First-principles data

formula, symmetry, case, theory, remark, result
InP, -, "point defect Pd_In, spin-polarized, total moment 2 μB at charge state +1 and 3 μB at charge state 0", hybrid DFT (HSE06), the same atoms are lower as another defect; the spin is unsure; such energies were too low in their lab check, "vertical transition energy for radiative electron capture, initial charge state +1 1.12 eV; E_abs for electron photoemission to the conduction band from q = 0 (vertical) 1.34 eV; vertical photoionisation energy for hole release from charge state +1 0.23 eV"
β-Ga2O3, "C2/m, no. 12", "V_O-Ca_Ga complex, with the O site 3-coordinated by Ga (⟨d⟩ = 1.91 Å) and the Ga site 6-coordinated by O (⟨d⟩ = 2.00 Å), net spin moment 0 μ_B at q = +1, 1 μ_B at q = 0", DFT (r2SCAN), one charge is never the lowest (negative U); the host also self-traps holes; such energies were too low in their lab check, vertical emission energy for radiative capture of a hole by the defect in charge state 0 0.63 eV
AlN, -, "point defect W_Al, spin-polarized, total moment 2 μB at charge state +1 and 3 μB at charge state 0", HISS, the spin is unsure; such values missed their lab check, "vertical transition energy for radiative electron capture, initial charge state +1 1.23 eV; E_abs for electron photoemission to the conduction band from q = 0 (vertical) 3.31 eV; vertical emission energy for radiative capture of a hole by the defect in charge state 0 3.31 eV; vertical photoionisation energy for hole release from charge state +1 5.39 eV"
monoclinic HfO2, -, "V_O-Ba_Hf complex, O site type: 3 × Hf at mean 2.08 Å, spin polarization 1 μB at q = -1 and 0 μB at q = -2", HISS, the host also self-traps holes; such values missed their lab check, vertical emission energy for radiative capture of a hole by the defect in charge state -2 4.82 eV
Si, -, "N_i-Bi_Si complex, spin-polarized, total moment 0 μB at charge state +2 and 1 μB at charge state +1", DFT (r2SCAN), one charge would lose its carrier to a band; such energies were too low in their lab check, "vertical transition energy for radiative electron capture, initial charge state +2 0.76 eV"
CdTe, -, "point defect Ge_Cd, spin-polarized, total moment 1 μB at charge state +1 and 0 μB at charge state 0", DD-r2SCAN, such values missed their lab check, "vertical transition energy for radiative electron capture, initial charge state +1 0.64 eV; E_abs for electron photoemission to the conduction band from q = 0 (vertical) 1.23 eV; vertical emission energy for radiative capture of a hole by the defect in charge state 0 0.57 eV; vertical photoionisation energy for hole release from charge state +1 1.16 eV"
monoclinic O2Zr, "P21/c, no. 14", "point defect Ga_Zr, spin-polarized, total moment 3 μB at charge state +2 and 2 μB at charge state +1", DFT (r2SCAN), the same atoms are lower as another defect; one charge would lose its carrier to a band; such energies were too low in their lab check, "vertical transition energy for radiative electron capture, initial charge state +2 3.73 eV"
AsGa, -, "V_Ga-C_As complex, spin-polarized, total moment 2 μB at charge state -2 and 1 μB at charge state -3", DFT (r2SCAN), the pair isn't bound at some charges; such energies were too low in their lab check, "vertical transition energy for radiative electron capture, initial charge state -2 0.32 eV; E_abs for electron photoemission to the conduction band from q = -3 (vertical) 0.52 eV; vertical emission energy for radiative capture of a hole by the defect in charge state -3 0.44 eV; vertical photoionisation energy for hole release from charge state -2 0.64 eV"
beta-N4Si3, -, "V_N-P_Si complex, N site type: 3 × Si at mean 1.74 Å, spin polarization 1 μB at q = +1 and 0 μB at q = 0", hybrid DFT (HSE06), one charge is never the lowest (negative U); such energies were too low in their lab check, "vertical transition energy for radiative electron capture, initial charge state +1 3.31 eV; E_abs for electron photoemission to the conduction band from q = 0 (vertical) 5.15 eV; vertical emission energy for radiative capture of a hole by the defect in charge state 0 0.62 eV; vertical photoionisation energy for hole release from charge state +1 2.46 eV"
GaP, -, "point defect Ga_P, spin-polarized, total moment 3 μB at charge state +1 and 2 μB at charge state 0", HISS, the spin is unsure; such values missed their lab check, "vertical transition energy for radiative electron capture, initial charge state +1 1.57 eV; E_abs for electron photoemission to the conduction band from q = 0 (vertical) 2.24 eV; vertical emission energy for radiative capture of a hole by the defect in charge state 0 0.31 eV; vertical photoionisation energy for hole release from charge state +1 0.97 eV"
α-Al2O3, "R-3c, no. 167", "point defect Ta_i, spin-polarized, total moment 1 μB at charge state +4 and 0 μB at charge state +3", DD-r2SCAN, the same atoms are lower as another defect; a lower electronic state was found; an unsure charge correction; such values missed their lab check, "vertical transition energy for radiative electron capture, initial charge state +4 2.76 eV; E_abs for electron photoemission to the conduction band from q = +3 (vertical) 6.88 eV; vertical emission energy for radiative capture of a hole by the defect in charge state +3 3.27 eV; vertical photoionisation energy for hole release from charge state +4 7.39 eV"
rutile (O2Ti), -, "point defect Re_Ti, spin-polarized, total moment 1 μB at charge state +2 and 2 μB at charge state +1, not the lowest-energy structure but a metastable one at charge state +1", hybrid DFT (HSE06), depends on the cell's size; the host also self-traps holes; such energies were too low in their lab check, vertical emission energy for radiative capture of a hole by the defect in charge state +1 1.34 eV; vertical photoionisation energy for hole release from charge state +2 3.07 eV
HfO4Zr, "Pc, no. 7", "point defect C_O, at an O site coordinated by 2 Hf and 2 Zr (mean distance 2.19 Å), magnetic moment 1 μB in charge state +3 and 0 μB in charge state +2", hybrid DFT (HSE06), it has rearranged away from the named sites; such energies were too low in their lab check, "vertical transition energy for radiative electron capture, initial charge state +3 1.57 eV; E_abs for electron photoemission to the conduction band from q = +2 (vertical) 3.83 eV"
zinc-blende CSi, -, "point defect W_Si, spin-polarized, total moment 0 μB at charge state +2 and 1 μB at charge state +1", DFT (r2SCAN), such energies were too low in their lab check, "vertical transition energy for radiative electron capture, initial charge state +2 0.61 eV; E_abs for electron photoemission to the conduction band from q = +1 (vertical) 1.20 eV; vertical emission energy for radiative capture of a hole by the defect in charge state +1 0.52 eV; vertical photoionisation energy for hole release from charge state +2 1.11 eV"
MgO, -, "point defect Nb_Mg, spin-polarized, total moment 2 μB at charge state +1 and 3 μB at charge state 0", hybrid DFT (HSE06), such energies were too low in their lab check, "vertical transition energy for radiative electron capture, initial charge state +1 0.62 eV; E_abs for electron photoemission to the conduction band from q = 0 (vertical) 3.11 eV; vertical emission energy for radiative capture of a hole by the defect in charge state 0 3.43 eV; vertical photoionisation energy for hole release from charge state +1 5.92 eV"
tetragonal O3SrTi, "I4/mcm, no. 140", "point defect Cr_Ti, spin-polarized, total moment 1 μB at charge state +1 and 2 μB at charge state 0", hybrid DFT (HSE06), depends on the cell's size; may include a distortion of the host itself; such energies were too low in their lab check, "vertical transition energy for radiative electron capture, initial charge state +1 1.20 eV; vertical photoionisation energy for hole release from charge state +1 2.15 eV"